DFT results

[DFT-r2SCAN] vanadium iron aluminum silicide (VFe4AlSi2) in R-3m, rhombohedral: hole mass (harmonic mean over directions) = 0.552 m_e
[WC] ordered Mg0.25Cd0.5Zn0.25S in R3m, rhombohedral: hole mass (harmonic mean over directions) = 0.431 m_e
[MS0] Mo2Se3Te3W in Cm, monoclinic, two-dimensional crystal, 2 layers: hole mass (harmonic mean over directions) = 0.561 m_e
[DFT-HSE06] AsO6SbSc2 in Pm, monoclinic: hole mass (harmonic mean over directions) = 2.955 m_e, energy of mixing from ScAsO3 and ScSbO3 in the R3m structure = 3.077 meV/atom
[rev-vdW-DF2] Sn2PtS6 in C2/m: hole mass (harmonic mean over directions) = 0.534 m_e
[rVV10] gallium(II) sulfide (GaS) in C2/m, monoclinic: hole mass (harmonic mean over directions) = 0.658 m_e
[DFT (LDA)] rubidium silver gold hydride (Rb2AgAuH6) in I4/mmm, tetragonal: hole mass (harmonic mean over directions) = 0.398 m_e
[GAM] CaIn2S3Te in C2, monoclinic: hole mass (harmonic mean over directions) = 1.181 m_e
[DFT (LDA)] tungsten molybdenum sulfide (WMo2S6) in Cm, monoclinic, two-dimensional crystal, 4 layers: hole mass (harmonic mean over directions) = 0.824 m_e
[r²SCAN+D3(BJ)] ordered GaSe0.5S0.5 in Imm2, orthorhombic, two-dimensional crystal, 2 layers: hole mass (harmonic mean over directions) = 3.537 m_e
[DFT-PBEsol] barium thorium silver selenide (Ba2ThAg2Se5) in C2/m, monoclinic: hole mass (harmonic mean over directions) = 0.479 m_e, shear modulus (Hill average) = 19.38 GPa, Young's modulus (Hill average) = 50.62 GPa, Poisson's ratio (Hill average) = 0.306, longitudinal speed of sound in a polycrystal = 3.214 km/s
[DFT-r2SCAN] K2BiSbS2Se2 in Cm: hole mass (harmonic mean over directions) = 1.296 m_e
[DFT-PBEsol] AsNPt in P213, cubic: hole mass (harmonic mean over directions) = 0.402 m_e, energy of mixing from PtN2 and PtAs2 in the Pa-3 structure = 139.3 meV/atom
[r²SCAN+D3(BJ)-ATM] silver gold sulfide (Ag3AuS2) in Ibam, orthorhombic (remark: doubtful: it relaxed to a cell whose proportions differ from the given one's by over 8%): hole mass (harmonic mean over directions) = 0.598 m_e
[r²SCAN+rVV10] O2PbS2SrZn2 in P3m1, trigonal, two-dimensional crystal, 1 layer: hole mass (harmonic mean over directions) = 0.397 m_e
[DFT-HSE06] ordered CsMgZn3As2.5P0.5 in Fmm2, orthorhombic: hole mass (harmonic mean over directions) = 0.328 m_e